| Crystal | Space group | System | Functional | Ideal shear strength of the (001) planes along a [GPa] | Shear strain at the peak stress [%] |
|---|---|---|---|---|---|
| LiTa27O27 | P4/mmm | plane: (0 0 1), along: 1 0 0 | r2SCAN meta-GGA | 30.4 | 30 |
| BTi2 | I4/mcm | plane: (0 0 1), along: 1 0 0 | r2SCAN meta-GGA | 14.9 | 18 |
| Ti3ZnC2 | P63/mmc | plane: (0 0 1), along: 1 0 0 | r2SCAN meta-GGA | 3.3 | 6 |
| IrO4Os | I4_1md | plane: (0 0 1), along: 1 0 0 | r2SCAN meta-GGA | 31.3 | 28 |
| B2InZr2 | P-6m2 | plane: (0 0 1), along: 1 0 0 | r2SCAN meta-GGA | 5.9 | 10 |
| LaAlO3 | I4/mcm | plane: (0 0 1), along: 1 0 0 | r2SCAN meta-GGA | 34.3 | 30 |
| Al3GaNi2O8 | P4_122 | plane: (0 0 1), along: 1 0 0 | r2SCAN meta-GGA | 30.3 | 24 |
| O5Ta4 | P4_2/nmc | plane: (0 0 1), along: 1 0 0 | r2SCAN meta-GGA | 21.0 | 18 |
| C2SiZr3 | P6_3/mmc | plane: (0 0 1), along: 1 0 0 | r2SCAN meta-GGA | 11.3 | 12 |
| TiO | P-62m | plane: (0 0 1), along: 1 0 0 | r2SCAN meta-GGA | 20.2 | 20 |
| B2FeOs4Sc2W | P4/mbm | plane: (0 0 1), along: 1 0 0 | r2SCAN meta-GGA | 25.2 | 20 |
| B2IrOs4ReSc2 | P4/mbm | plane: (0 0 1), along: 1 0 0 | r2SCAN meta-GGA | 24.9 | 19 |
| Ba9O27Ta8Ti | P4/mmm | plane: (0 0 1), along: 1 0 0 | r2SCAN meta-GGA | 24.2 | 25 |